Calculated properties

## MgRu2Ge2 (space group I4/mmm), (100) surface, 4.2 Å film
PBEsol+DMFT results
largest paramagnetic-state d-shell local moment at long times: 0.323 μB
max. d-shell μ$_{inst}$: 1.514 μB
ratio of the quasiparticle effective mass to the band mass: 1.389